First-principles data

| Formula | Space group | Theory | Result |
|---|---|---|---|
| FeGa2Al6 | P-62m | r2SCAN | ρ 4.278 g cm⁻³; mean nearest-neighbour distance 2.511 Å; length of lattice vector a 7.006 Å; unit-cell edge length c 3.262 Å; average Fe-site bond length (9 nearest neighbors) 2.461 Å |
| Be2Pb3S3Se2 | Imm2 | PBEsol | average volume per atom 22.4 Å³ per atom |